r²SCAN+rVV10 gives iron-doped ZrO₂ in the polar Pca2_1 phase, Fe on 18.8% of cation sites with compensating V_O on 4.69% of O sites (zero external stress, single Zr₂₆Fe₆O₆₁ SQS cell, lowest-lying free (unconstrained) switching path found, 32-f.u. cell) (remark: not checked against measurements; the path passes a structure below both polar states; the saddle is unconfirmed; its saddle is one of uniform reversal) a switching barrier of 5.1 meV per formula unit.
r²SCAN ΔSCF on r²SCAN+rVV10 geometries gives an O atom (in C5H9O2; bonded to C, and to Si of the surface; accepting an H bond from O) of reacted acetylacetone (enol) (turned into C5H9O2 (with H from the slab, on Si)) on Si(110), with one H on each top Si atom (coverage 0.80 per nm²) (remark: other products may be lower) a core-level O 1s binding energy (from the vacuum level of the adsorbate-free surface, calibrated to one measured line) of 536.19 eV.
transition-state theory on r²SCAN+rVV10 predicts that the reaction [C4H10N]* + MoO2Cl2 → Cl* + [C4H10N]MoO2Cl at a full inhibitor layer of butylamine (bound by BuNH2 + OH* → C4H10N* + H2O; 3.6 per nm²) on a-Al₂O₃ with a surface OH coverage of 7.2 per nm² (lateral cell area 1.11 nm², under 10 Pa of gas) (remark: not checked against measurements; from a constrained structure, not a true saddle; one patch of a glass that a learned potential made; the slab has a lower form; with estimated vibrations) has a log10 of the prefactor of the reaction from the adsorbed state in s⁻¹ (400 °C) of 13.2 and a log10 of the rate constant of the reaction from the adsorbed state in s⁻¹ (400 °C) of 1.6.
transition-state theory on optB88-vdW//r²SCAN+rVV10 gives the reaction O-H* + MoO2(acac)2 → O-MoO2(acac)* + Hacac (MoO2(acac)2 = bis(acetylacetonato)dioxomolybdenum) on amorphous TiO2 with 4.1 OH per nm² (1.46 nm² cell, gas at 10 Pa) (remark: not checked against measurements; a lower, reacted state exists; one patch of a glass that a learned potential made; with estimated vibrations) a Arrhenius activation energy of desorption of the gaseous product (250 °C) of 1.00 eV and a log10 of the rate constant of desorption of the gaseous product in s⁻¹ (250 °C) of 8.3.
DFT (r2SCAN) gives O vacancy close to the Si(001)/HfSiO₄ interface (0.4 Å into the amorphous HfSiO4 from interface 1, the upper (001) face of Si against HfSiO4, total charge +1, reaction: H in the O vacancy → the vacancy + H on a nearby anion) (remark: one path at one site in one model; not checked against measurements) a forward barrier of 1.90 eV.
r²SCAN+rVV10 predicts that MeOH adsorbed on hydroxylated monoclinic ZrO2(-111), with 4.5 bridging OH per nm² (not dissociated, surface concentration 0.75E14 cm-2) (remark: not checked against measurements; a bond of the surface opens) has an adsorption energy (negative if bound) of -1.35 eV.
HSE06 on r²SCAN geometries predicts that an In atom (with a share of the trapped electrons; neighbours O at 2.10, 2.20 and 2.29 Å; nearest metal In at 2.74 Å; 4.5 Å from the defect) at interstitial H (charge -1; as a hydroxyl; nearest metals Zn at 2.6 Å, In at 2.7 Å, In at 2.7 Å, Ga at 3.0 Å and Ga at 3.3 Å) in InGaZnO₄ in a low-density amorphous state at 5.24 g/cm³ (remark: such values missed their lab check, which had only other elements; a learned potential made the glass; metals trap two of the electrons, and in HSE06 such forms are almost never as stable as charge +1; includes a lasting rearrangement of the glass) has a quadrupole coupling C_Q of ¹¹⁵In of -452 MHz and a field-gradient asymmetry η of 0.24.
rev-vdW-DF2 predicts that SiCl adlayer/HfSi(210) (Si-terminated, b < c < a) (A = 1.07 nm²) (remark: at best metastable in rev-vdW-DF2) has a work function (1.9 per nm²) of 4.67 eV, a mean Bader charge per adsorbate (1.9 per nm²) of -0.44 e, a work function (2.8 per nm²) of 4.80 eV and a mean Bader charge per adsorbate (2.8 per nm²) of -0.44 e.
r²SCAN on r²SCAN+rVV10 geometries gives 2H-WSe₂ (space group P63/mmc) with As replacing 2.08% of the Se atoms (6.7×10²⁰ cm⁻³) (periodically doped bulk layered solid, neutral dopants, cell held at the pristine r2SCAN+rVV10 size and shape, no spin-orbit interaction) (remark: the same calculation in HSE06 missed its lab check) an optical effective mass (undoped host with as many holes in rigid bands) of 0.858 m_e and a unscreened plasma energy (undoped host with as many holes in rigid bands) of 1.04 eV.
r²SCAN-D4//PBE0-D3(BJ) gives the gas-phase reaction Ru(Me-amd)2(CO)2 + NH3 → Ru(NH2)(Me-amd)(CO)2 + HMe-amd (Me-amd: N,N'-dimethylacetamidinato) (remark: not checked against measurements; the saddle lies below the separated products; the reactants first form a complex; the barrier from the reactants' complex may be much higher) an activation enthalpy at 298 K (one step, from separated reactants) of -23.8 kJ/mol.
rev-vdW-DF2 gives atomic Cl coadsorbed with 7.8 preadsorbed CO per nm² on Ir(111) (A = 1.03 nm²) (remark: the layer rearranges into a higher form than its reference, and a lower one may exist) a net Bader charge on the adsorbate of -0.34 e, a work function change on adsorption of -0.02 eV and a highest harmonic wavenumber of the adsorbate of 232 cm-1.
ωB97M-V/SMD//B3LYP-D4 with no outer waters predicts that aqueous [Bi(CH3N5)(OH)(H2O)5]²⁺ (distorted pentagonal bipyramidal, singlet, ligand bound by 1 ring N, protonated at ring N; ligand, in any protonation state: 5-aminotetrazolate) has a HOMO energy of -9.687 eV, a LUMO energy (may be a diffuse state) of 0.496 eV, a continuum solvation energy of -861.0 kJ/mol and a dipole moment (about the center of mass) of 6.86 D.
DFT (PBEsol) gives the band of the symmetric N-H stretch of NH2 bonded to Hf and Si (one mode per cell) at the reacting site after the step N-H* + Hf(NEtMe)4 → N-Hf(NEtMe)3* + HNEtMe on β-Si3N4(0001) with 6.0 NH2 and 6.0 NH per nm² (1.5 nm² cell) (remark: not checked against measurements; the product may have lower forms) an infrared intensity (per cell, field normal to the surface) of 0.0 km/mol.
HSE06-D3//r²SCAN+rVV10 gives adsorbed NH₂ on TMS-capped α-cristobalite SiO₂(101), 2.4 O-TMS/nm² and 2.4 OH/nm² (coverage 0.61 per nm², reacted: its N on 1 Si, CH3 came loose from the slab, and in the surface 1 Si-C bond opened) (remark: not checked against measurements; one of several forms of this termination; other products may be lower) a reactive adsorption energy from the gas (negative if exothermic) of -0.88 eV.
ωB97M-V/SMD//B3LYP-D4 gives Si–N bond rupture upon H₃PO₄ attack on the silicon nitride model compound Si(NH₂)₃-NHSiH₃ in aqueous media (1 M etchant, 3 more waters treated explicitly, associative channel) (remark: this method missed its lab check; the change with temperature is unreliable; probably overstates the barrier, as another protonated group would leave first; ωB97M-V's Si-N barriers are far below those from measured etch rates) a Gibbs energy barrier at 80 °C (largest rise from the reactants or any minimum reached first) of 57.9 kJ/mol, a log10 of the Eyring rate per bond in s⁻¹ (80 °C, 1 mol/L of etchant) of 4.3, a Gibbs energy barrier at 160 °C (largest rise from the reactants or any minimum reached first) of 59.4 kJ/mol and a log10 of the Eyring rate per bond in s⁻¹ (160 °C, 1 mol/L of etchant) of 5.8.
r²SCAN+rVV10 predicts that H₂Se adsorbed on the amorphous HfO₂ surface carrying 6.7 OH per square nanometre (not dissociated, surface concentration 0.84E14 cm-2) (remark: one small patch, and a learned potential made the glass) has a net Bader charge on the adsorbate of 0.03 e and a vacuum level shift on adsorption of 0.01 eV.
ωB97M-V//ωB97X-D3(BJ) gives gaseous ReCl4 (name: rhenium tetrachloride) a Re 5d share of the orbital emptied by vertical ionization of 58 %, a Cl 3p share of the orbital emptied by vertical ionization of 38 % and a root-mean-square radius of the orbital emptied by vertical ionization of 1.8 Å.
r²SCAN+rVV10//rev-vdW-DF2 gives Al(CH2CHCH2)(N(CH3)2)2 adsorbed on Al/Rh-terminated RhAl(110) (remark: the same calculation in rev-vdW-DF2 missed its lab check) an adsorption energy (negative if bound) of -3.49 eV and a formation energy (against Al(s), CH4(g), NH3(g) and H2(g)) of 4.08 eV.
DFT (r2SCAN) gives t-HfO₂:Nd (P42/nmc) with 6.25% Nd on the cation sublattice and 1.56% charge-compensating V_O on the O sublattice (fully relaxed, single Hf₃₀Nd₂O₆₃ SQS) (remark: not checked against measurements; the tetragonal cell is distorted, and is tetragonal only on average) a shortest edge of the pseudocubic cell of 5.116 Å, a middle edge of the pseudocubic cell of 5.121 Å and a longest edge of the pseudocubic cell of 5.165 Å.
r²SCAN+rVV10 gives wurtzite AlN alloyed with Zn and Zr at 16.7% and 16.7% of the cation sites, respectively (fully relaxed, single Al₃₂Zn₈Zr₈N₄₈ SQS) a mean Born effective charge of N (perpendicular to c) of -2.72 e and a mean Born effective charge of N (along c) of -2.89 e.
ωB97M-V//ωB97X-D3(BJ) gives the gas-phase dissociative ionization e⁻ + GaCpMe → GaMe + Cp⁺ + 2 e⁻ (remark: not checked against measurements) a thermochemical threshold energy at 0 K of 9.49 eV.
hybrid DFT (HSE06) gives an O₂_i molecule in a-In-Ga-Zn-O at an In:Ga:Zn atomic ratio of 1:3:2 (site beside a cavity, triplet O₂ when q = 0, no metal–O bond at either end) (remark: a learned potential made the glass; not checked against measurements, and a related check on crystals missed; one site in one model) a transition level below conduction band (0/-2) of 0.49 eV, a transition level below conduction band (0/-1) of 0.64 eV and a transition level below conduction band (-1/-2) of 0.35 eV.
DFT (r2SCAN) predicts that interstitial O in Cu (space group Fm-3m) (most stable site, O next to 6 Cu, O taken from O2 gas) (remark: this method missed its lab check on heats of solution) has a solution energy (without zero-point energy) of 0.07 eV and a solution energy (with zero-point energy) of 0.09 eV.
DFT (r2SCAN) predicts that Ge on N's site in wurtzite GaN (space group P63mc) (net spin 3 μB at charge +2 and 2 μB at charge +1, in a metastable form at charge +1) (remark: the carrier changes its orbital on the way; such barriers missed their lab check, and real ones can be far lower) has a Marcus capture barrier (electron capture at charge +2) of 1.30 eV, a classical capture barrier from the configuration-coordinate curves (hole capture at charge +1) of 0.01 eV and a Marcus capture barrier (hole capture at charge +1) of 0.01 eV.
HSE06 on r²SCAN geometries predicts that a Ga atom (bonded to 4 O at 1.79 to 1.87 Å) in amorphous indium gallium zinc oxide with an atomic ratio of In:Ga:Zn = 1:3:6 (sample 3, generated by quenching, no defect introduced) (remark: such values missed their lab check; a learned potential made the glass) has a quadrupole coupling C_Q of ⁷¹Ga of -16.2 MHz.
RPBE//rev-vdW-DF2 predicts that Co(CO) on Co/Si-terminated CoSi(100) (remark: the same calculation in rev-vdW-DF2 missed its lab check) has a formation energy (against Co(s), CH4(g), H2O(g) and H2(g)) of 1.96 eV.
r²SCAN+rVV10 gives monoclinic Hf₀.₅Zr₀.₅O₂ (P21/c) (Hf₁₆Zr₁₆O₆₄ SQS supercell, one configuration, matched to the polar phase's (011) plane at -1% biaxial strain, own lowest-energy orientation) a density of 7.766 g/cm³ and an effective polar phonon frequency of 310 cm-1.
DFT (PBEsol) gives Al substituting for Si at the coincidence interface of C54 TiSi2(001) with Si-terminated 3C-SiC(111) (one solute per 0.59 nm² of interface, 3:7 surface-cell match, rotation angle 10.7°, SiC under 1.6% and 1% in-plane strain, a shortest, c longest) (remark: not checked against measurements; an idealized interface, with no sites tried inside the SiC) a segregation energy from a substitutional site in bulk TiSi2 (negative if bound) (most stable site) of -0.85 eV.
r²SCAN+rVV10 predicts that layered hexagonal (held flat) AlN with La on 16.7% of the cation sites (clamped to the wurtzite phase's (0001) plane at 0% biaxial strain, one quasi-random Al40La8N48 cell) has a volume per cation site of 23.72 Å³, a c/a ratio of 1.603 and a mean in-plane stress (positive if tensile) of -11.0 GPa.
DFT (LDA) gives wurtzite AlN alloyed with Zn and Hf at 16.7% and 16.7% of the cation sites, respectively ((0001) film, biaxial strain ε = +3%, one Al₃₂Zn₈Hf₈N₄₈ quasirandom cell, no domain walls) (remark: not checked against measurements) a piezoelectric constant e33 of 3.32 C/m², a piezoelectric constant e31 of -0.58 C/m², a piezoelectric constant e15 of -0.15 C/m² and a piezoelectric constant e31,f of a clamped film of -2.78 C/m².
r²SCAN with spin–orbit coupling predicts that Os₂Hf Laves phase (r2SCAN-optimized geometry) has a product ρλ of resistivity and mean free path (constant mean free path, along a) of 27.6 ×10⁻¹⁶ Ω m², a product ρλ of resistivity and mean free path (constant mean free path, along c) of 13.4 ×10⁻¹⁶ Ω m² and a product ρλ of resistivity and mean free path (constant mean free path, from the conductivity's mean over directions) of 20.4 ×10⁻¹⁶ Ω m².
DFT (r2SCAN) gives an O atom (bonded to 1 In and 3 Zn; 3.53 Å from the defect) at an O vacancy holding two H (charge +2; as one H on metal and a hydroxyl; the missing O was bonded to 2 In and 2 Zn; nearest metals Zn at 1.8 Å, Zn at 2.3 Å, In at 2.5 Å, In at 2.6 Å and Zn at 2.8 Å) in amorphous In-Zn oxide (In:Zn = 1:3) (remark: such values missed their lab check; a learned potential made the glass) a quadrupole coupling C_Q of ¹⁷O of -2.55 MHz and a field-gradient asymmetry η of 0.23.